| Crystal | Symmetry | observed | Functional | Remark | Result |
|---|---|---|---|---|---|
| CsO4OsRb | I-4, #82 | - | r2SCAN meta-GGA | - | arithmetic mean of the Voigt and Reuss shear moduli 2.93 GPa; E_VRH 8.28 GPa; C11 27.10 GPa; C12 12.74 GPa; C13 11.50 GPa |
| luzonite AsCu3S4 | - | AsCu3S4 (phase not stated): shear modulus 47.5 GPa (298 K, ultrasound), Young's modulus 132 GPa (298 K) | PET-OMAD-S (machine-learned potential) | - | arithmetic mean of the Voigt and Reuss shear moduli 28.81 GPa; E_VRH 77.38 GPa; C11 105.3 GPa; C12 71.38 GPa; C13 70.76 GPa; C33 103.7 GPa |
| BiGa2Sb | P-4m2, #115 | - | DFT-LDA | - | arithmetic mean of the Voigt and Reuss shear moduli 26.40 GPa; E_VRH 67.23 GPa; C11 88.63 GPa; C12 22.60 GPa; C13 36.89 GPa; C33 74.60 GPa |
| Co5Fe4 | I4/mmm, #139 | - | MACE-MPA-0 (machine-learned potential) | - | arithmetic mean of the Voigt and Reuss shear moduli 87.39 GPa; E_VRH 230.0 GPa; C11 265.8 GPa; C12 186.0 GPa; C13 172.6 GPa; C33 280.7 GPa |
| Ba3Fe2O5 | Immm, #71 | - | CHGNet 0.3.0 (machine-learned potential) | - | arithmetic mean of the Voigt and Reuss shear moduli 29.09 GPa; E_VRH 76.91 GPa; νH 0.322; speed of sound (longitudinal, polycrystalline) 4.412 km/s; polycrystalline transverse sound velocity 2.261 km/s; Debye temperature from elastic wave velocities 289.8 K |
| GaNiS8W4 | F-43m, #216 | - | DFT (PBEsol) | - | arithmetic mean of the Voigt and Reuss shear moduli 41.13 GPa; E_VRH 112.9 GPa; C11 194.6 GPa; C12 124.4 GPa; C44 45.74 GPa; νH 0.373 |
| CrGe2 | P6222, #180 | - | PET-OMat-S (machine-learned potential) | - | arithmetic mean of the Voigt and Reuss shear moduli 78.11 GPa; E_VRH 203.3 GPa; C11 266.9 GPa; C12 109.7 GPa; C13 129.1 GPa; C33 265.6 GPa |
| Mn4NbTi | F-43m, #216 | - | MACE-MPA-0 (machine-learned potential) | - | arithmetic mean of the Voigt and Reuss shear moduli 55.91 GPa; E_VRH 151.1 GPa; C11 237.9 GPa; C12 134.0 GPa; C44 58.73 GPa; νH 0.351 |
| NbIrPb | F-43m | - | r2SCAN meta-GGA | - | arithmetic mean of the Voigt and Reuss shear moduli 60.26 GPa; E_VRH 161.9 GPa; C11 253.8 GPa; C12 131.5 GPa; C44 59.67 GPa |
| Bi3Ga4Sb | R3m, #160 | - | PET-MAD-S 1.6 (machine-learned potential) | - | arithmetic mean of the Voigt and Reuss shear moduli 25.19 GPa; E_VRH 63.37 GPa; C11 82.69 GPa; C12 27.29 GPa; C13 21.14 GPa; C33 88.12 GPa |
| AgCuGeHgSe4 | Aem2, #39 | - | PET-OMat-S (machine-learned potential) | - | arithmetic mean of the Voigt and Reuss shear moduli 15.81 GPa; E_VRH 42.78 GPa; highest zone-center phonon frequency of the computed cell 243.0 1/cm; total-energy difference E − E(ordered I-4) 30.94 meV per atom; νH 0.353; speed of sound (longitudinal, polycrystalline) 3.381 km/s |
| KScSeTe | R3m, #160 | - | PET-MAD-S 1.6 (machine-learned potential) | - | arithmetic mean of the Voigt and Reuss shear moduli 20.24 GPa; E_VRH 49.34 GPa; C11 75.09 GPa; C12 19.03 GPa; C13 19.61 GPa; C33 27.59 GPa |
| CuLaMnP2 | F222, #22 | - | MACE-MPA-0 (machine-learned potential) | - | arithmetic mean of the Voigt and Reuss shear moduli 41.61 GPa; E_VRH 106.6 GPa; νH 0.281; speed of sound (longitudinal, polycrystalline) 4.630 km/s; polycrystalline transverse sound velocity 2.557 km/s; Debye temperature from elastic wave velocities 332.1 K |
| Al2Ga2InP5 | C222, #21 | - | SevenNet-l3i5 (machine-learned potential) | - | arithmetic mean of the Voigt and Reuss shear moduli 38.32 GPa; E_VRH 97.51 GPa; highest zone-center phonon frequency of the computed cell 423.3 1/cm; total-energy difference E − E(ordered I-4m2) -8.223 meV per atom; νH 0.272; Vickers hardness predicted by an empirical model 5.786 GPa |
| PbTi3 | Pm-3m, #221 | - | PET-OMat-S (machine-learned potential) | - | arithmetic mean of the Voigt and Reuss shear moduli 27.36 GPa; E_VRH 75.47 GPa; C11 112.3 GPa; C12 99.89 GPa; C44 64.41 GPa; νH 0.379 |
| Sr2LuFeO6 | Fm-3m | - | MACE-MPA-0 (machine-learned potential) | not the ground state | arithmetic mean of the Voigt and Reuss shear moduli 62.70 GPa; E_VRH 160.4 GPa; C11 215.7 GPa; C12 73.67 GPa; C44 57.70 GPa; νH 0.279 |
| SSnSr3 | Pm-3m, #221 | - | AM05 | - | arithmetic mean of the Voigt and Reuss shear moduli 23.63 GPa; E_VRH 57.33 GPa; C11 86.13 GPa; C12 6.90 GPa; C44 16.49 GPa; νH 0.213 |
| Fe6PtPdMn2 | P4mm | - | MACE-MPA-0 (machine-learned potential) | - | arithmetic mean of the Voigt and Reuss shear moduli 64.93 GPa; E_VRH 168.5 GPa; C11 250.4 GPa; C12 24.06 GPa; C13 132.8 GPa; C33 185.0 GPa |
| Au4In3Sn3 | P3m1, #156 | - | PET-OMat-S (machine-learned potential) | - | arithmetic mean of the Voigt and Reuss shear moduli 17.81 GPa; E_VRH 48.66 GPa; C11 76.05 GPa; C12 49.04 GPa; C13 47.36 GPa; C33 113.7 GPa |
| CdSnAsSb | Cc | - | MACE-MPA-0 (machine-learned potential) | - | arithmetic mean of the Voigt and Reuss shear moduli 12.33 GPa; E_VRH 33.60 GPa; νH 0.362; speed of sound (longitudinal, polycrystalline) 3.235 km/s; polycrystalline transverse sound velocity 1.502 km/s; Debye temperature from elastic wave velocities 157.8 K |
| Cd3MgSeTe3 | Amm2, #38 | - | MACE-MPA-0 (machine-learned potential) | - | arithmetic mean of the Voigt and Reuss shear moduli 12.52 GPa; E_VRH 33.57 GPa; νH 0.341; speed of sound (longitudinal, polycrystalline) 3.233 km/s; polycrystalline transverse sound velocity 1.589 km/s; Debye temperature from elastic wave velocities 163.3 K |
| C2H14F4O5TeZr | P-1, #2 | - | rVV10 | - | arithmetic mean of the Voigt and Reuss shear moduli 8.39 GPa; E_VRH 22.27 GPa; νH 0.328 |
| Cd4HgSSe4 | R3m, #160 | - | PET-MAD-S 1.6 (machine-learned potential) | - | arithmetic mean of the Voigt and Reuss shear moduli 14.93 GPa; E_VRH 40.75 GPa; C11 74.86 GPa; C12 39.73 GPa; C13 35.36 GPa; C33 79.48 GPa |
| CoScZnZr | P4mm, #99 | - | MACE-MPA-0 (machine-learned potential) | - | arithmetic mean of the Voigt and Reuss shear moduli 35.22 GPa; E_VRH 93.31 GPa; C11 126.4 GPa; C12 63.95 GPa; C13 73.08 GPa; C33 126.6 GPa |